First-principles data

cubic Hg$_3$BeS$_4$ (space group P-43m, #215) | HSE | hole mass (harmonic mean over directions): 0.871 m_e
monoclinic Li$_3$PTe$_2$Se$_2$ (space group Pc, #7) | BLYP | hole mass (harmonic mean over directions): 0.939 m_e | energy of mixing from Li3PSe4 and Li3PTe4 in the Pmn21 structure: 4.363 meV/atom
Li2SnS2Se (space group Cmc21) | r²SCAN | hole mass (harmonic mean over directions): 0.775 m_e
cubic SnOsNbLi (space group F-43m, #216) | vdW-DF3-opt1 | hole mass (harmonic mean over directions): 0.492 m_e
monoclinic ordered Cd$_{0.8}$Hg$_{0.2}$S$_{0.6}$Te$_{0.4}$ (space group Cm, #8) | BLYP (remark: doubtful: the gap is so narrow that the bands may be inverted) | hole mass (harmonic mean over directions): 0.106 m_e
monoclinic ZnCsBr$_3$ (space group C2/m, #12) | r²SCAN | hole mass (harmonic mean over directions): 1.300 m_e
monoclinic MnPbBr$_4$ (space group P2/m, #10) | HLE16 | hole mass (harmonic mean over directions): 1.201 m_e | largest spin moment on one atom: 4.652 μB
tetragonal ordered Mg$_{0.25}$Cd$_{0.25}$Zn$_{0.5}$O (space group I-4m2, #119) | r²SCAN+D3(BJ) (remark: doubtful) | hole mass (harmonic mean over directions): 0.687 m_e
tetragonal ordered Cs$_{1.5}$Rb$_{0.5}$PdH$_4$ (space group P-4, #81) | SCAN (remark: doubtful) | hole mass (harmonic mean over directions): 8.615 m_e
monoclinic ordered Mg$_{0.2}$Cd$_{0.8}$Se$_{0.2}$Te$_{0.8}$ (space group Cm, #8) | r²SCAN | hole mass (harmonic mean over directions): 0.289 m_e
rhombohedral RbBrF$_6$ (space group R-3m, #166) | vdW-DF | hole mass (harmonic mean over directions): 5.504 m_e
orthorhombic VMgO$_3$ (space group Cmcm, #63) | HSE12s | hole mass (harmonic mean over directions): 3.915 m_e | largest spin moment on one atom: 0.800 μB
monoclinic ordered Mg$_{0.6}$Zn$_{0.4}$S$_{0.2}$Se$_{0.8}$ (space group C2, #5) | PBEsol+D3(BJ) | hole mass (harmonic mean over directions): 0.412 m_e
triclinic ordered Sr$_{0.5}$Ca$_{0.5}$InAlTe$_{2.5}$Se$_{1.5}$ (space group P1, #1) | GGA-PBEsol (remark: doubtful) | hole mass (harmonic mean over directions): 0.591 m_e
tetragonal CdFrP (space group P4/nmm, #129) | GGA-PBEsol (remark: doubtful: the gap is so narrow that the bands may be inverted) | hole mass (harmonic mean over directions): 0.496 m_e
monoclinic Sb$_3$AsS$_6$ (space group P2$_1$/m, #11) | r²SCAN+D3(BJ) | hole mass (harmonic mean over directions): 0.600 m_e